| formula | symmetry | functional | remark | result |
|---|---|---|---|---|
| Na2AgAsS4 | I-4 | DFT (r2SCAN) | - | electron effective mass 1.15 electron masses |
| Ca<sub>2</sub>ScTaO<sub>6</sub> | P4/mmm | DFT (r2SCAN) | - | density 5.161 g/cm³; mean distance to the nearest neighbour 2.107 Å; lattice constant a 4.000 Å; lattice constant c 8.085 Å; mean distance from the Ca site to its 12 nearest neighbours 2.854 Å |
| InAl<sub>5</sub>NAs<sub>5</sub> | Pmm2 | DFT (r2SCAN) | - | formation energy -0.52 eV per atom |
| Li<sub>2</sub>SnTe<sub>3</sub> | Cc | PBEsol+D3(BJ) | doubtful: it includes the strain energy of another functional's geometry | energy relative to the Imm2 order -2.298 meV/atom |